Simulation summary

According to scalar-relativistic CCSD(T), an isolated pair of neutral Kr and Mo atoms (lowest electronic state found, spin-unrestricted) (remark: unlike r2SCAN's) has a net number of unpaired spins (1.3 Å apart) of 0.00.
According to PBEsol ΔSCF on r²SCAN+rVV10 geometries, an O atom (bonded to 3 Cu of the surface) of the adsorbed product of the step RuO4 → RuO3* + O* on adsorbate-free Cu(111) (areal coverage of 1.14 per square nanometer) (remark: not checked against measurements; the product may have lower forms) has a core-level O 1s binding-energy shift (relative to O bonded to Ru in gaseous RuO4, after adding the adsorbate-free surface's work function) of -5.43 eV.
According to rev-vdW-DF2, the reaction CHCHCHC* → CHCHC* + CH* on Si-terminated Mo3Si(110) (remark: this method missed its lab check) has an activation barrier from the adsorbed reactant of 1.37 eV.
According to HSE06 + Boltzmann transport with a constant mean free path, lacunar spinel Ta₄GaSe₈ (structure optimized with r2SCAN) (remark: not checked against measurements) has a transverse orbital magnetoresistance Δρ/ρ (averaged over three axes, with field times mean free path at 100 T nm) of 0.88 %, a transverse orbital magnetoresistance Δρ/ρ (averaged over three axes, with field times mean free path at 1000 T nm) of 29 %, a longitudinal orbital magnetoresistance Δρ/ρ (averaged over three axes, with field times mean free path at 100 T nm) of 0.17 % and a longitudinal orbital magnetoresistance Δρ/ρ (averaged over three axes, with field times mean free path at 1000 T nm) of 3.0 %.
According to PBEsol, the band of the torsion of OH bonded to Hf (the lower in wavenumber of 2 such; one mode per cell) on amorphous HfO₂ with 6.7 OH/nm² (slab model with a cell area of 1.2 nm²) (remark: not checked against measurements; one small patch, and a learned potential made the glass; less sure, as it couples to atoms that were held; rough, from few k-points) has an infrared intensity (per cell, summed over both in-plane directions) of 85 km/mol.
According to r²SCAN+rVV10, HfBr₄ adsorbed at the bare (111) facet of Cu₂O (molecular adsorption, coverage 0.81 nm⁻²) (remark: partly dissociated, with a bond stretched by over 18%; the gap nearly closes, so it's sensitive to the cell and method; the surface is metastable, as it has a lower form; a bond of the surface opens) has a shortest bond from adsorbate Br to surface Cu of 2.26 Å, a shortest bond from adsorbate Hf to surface O of 1.87 Å and a largest change in Br-Hf bond length on adsorption of 0.607 Å.
According to HSE06, wurtzite GaN with 45.8% Sc on the cation sublattice (zero stress, one Ga₂₆Sc₂₂N₄₈ special quasirandom structure (SQS)) has a lattice constant a of 3.354 Å and a lattice constant c of 5.186 Å.
According to one-shot HSE06 on r²SCAN+rVV10 orbitals and geometries, a vacuum-separated ZrO₂ (100) slab containing 6 cation planes and constructed from the non-centrosymmetric orthorhombic structure (space group Pca2_1) (polar c axis, 1 O replaced with F (2 F per O) on each face of a 26 Å² surface cell) (remark: not checked against measurements; the k-mesh can miss a band edge) has an ionisation energy (mean of both faces) of 9.06 eV, an electron affinity (mean of both faces) of 3.25 eV and a calculated band gap (counting any surface states) of 5.8 eV.